Cs$_{2}$SnBrClI$_{4}$ (I4mm) (-1.5% isotropic strain within the (001) plane) was studied in PET-OMat-S+D3(BJ) (machine-learned potential), where its ΔE vs. the undeformed cell equals 1.064 meV/atom and its average in-plane normal stress (+ tensile, − compressive) equals -0.291 GPa.

Within DFT-PBEsol, BaCaMg$_{4}$As$_{4}$ (P2/m) (-1.6% isotropic strain within the (001) plane) is found to have a ΔE vs. the undeformed cell of 4.277 meV/atom and an average in-plane normal stress (+ tensile, − compressive) of -1.745 GPa.

wurtzite CdTe (P63mc) (-0.5% uniaxial strain along [0001]) was studied in bond-order (force field), where its ΔE vs. the undeformed cell equals 0.137 meV/atom and its uniaxial tensile stress (negative in compression) equals -0.256 GPa.

HfGeO$_{4}$ (hafnium germanate) (Cmmm) (applied [001]–[100] shear of +3.6%) was studied in DFT-PBEsol, where its ΔE vs. the undeformed cell equals 7.306 meV/atom and its τ$_{shear}$ equals 5.845 GPa.